{"compound": "triclinic ordered TaAs1.5P0.5", "space_group": "P1, #1", "method": "HSE06", "ΔE_mix vs. C2/m TaP2 and C2/m TaAs2 [meV/atom]": 8.884}